{"compound": "Mg3Zn4Te7", "space_group": "Cm, No. 8", "method": "DFT-LDA", "electron effective mass [m_e]": 0.11}
{"compound": "C16H11BrO", "space_group": "P21/c", "method": "HISS", "calculated smallest direct gap [eV]": 2.958, "hole mass (harmonic mean over directions) [m_e]": 4.154}
{"compound": "Zr3Co2Cu3", "space_group": "P-62m", "method": "MS1", "density of states within about 0.2 eV of the Fermi level [states/eV per atom]": 0.895}
{"compound": "IrNi3Ti6Al2", "space_group": "P3m1, No. 156", "method": "r2SCAN meta-GGA", "remark": "doubtful: it includes the strain energy of another functional's geometry", "formation energy [eV/atom]": -0.38}